Calculated properties

compound  symmetry  functional  result
Sr2CoTeO6  P21/c  Boltzmann equation in r2SCAN+U  proportion of κ_lat due to intermode phonon tunnelling at room temperature (Boltzmann transport, r²SCAN+U) 14.39 %; mean phonon Γ/ω at room temperature (r2SCAN+U BTE) 2.91 %
YTiB4  Cmmm  r2SCAN meta-GGA  heat of formation -0.75 eV per atom